First-principles data

compound & system & method & remark & result \\
\hline
free-standing h-BN monolayer with one B vacancy, the 3 atoms bordering it swapped for O, plus one Li adatom & relaxed adsorbed position, 71 atoms per periodic cell of the sheet & r²SCAN+rVV10 & - & energy of the highest occupied state referenced to the atom-side vacuum level -2.34 eV; LUMO energy relative to the vacuum level on the atom's side -1.71 eV \\
the gas-phase reaction GeCl2(NMe2)2 → GeCl2(NMe2) + NMe2 & - & a collision-limit estimate on ωB97M(2)//PBE0-D3(BJ) & not checked against measurements & upper-bound log10 k(p→∞) at 200 °C, with k in s⁻¹ -13.5; upper-bound log10 k(p→∞) at 300 °C, with k in s⁻¹ -7.6; upper-bound log10 k(p→∞) at 400 °C, with k in s⁻¹ -3.5 \\
CoCl(ads) on (Co,Si)-terminated CoSi(100) (Si precoverage = 15.4 atoms/nm²) & slab cell with a surface area of 1.56 nm² & RPBE//rev-vdW-DF2 & the same calculation in rev-vdW-DF2 missed its lab check on clean surfaces; the surface itself rearranges; the layer rearranges into a higher form than its reference, and a lower one may exist; an adsorbed state may be short-lived; the layer is metastable; the clean surface's cell may differ in width & change in adsorption energy relative to the clean surface (positive = weaker binding) -0.30 eV \\
tetragonal (P42/nmc) HfO2 with Zr on 25% of the cation sites, with the dopants filling adjacent cation planes in turn, normal to the polar phase's c axis & stress-free, Hf24Zr8O64 cell & HSE06 & not checked against measurements & ⟨ε_∞⟩ 4.54 \\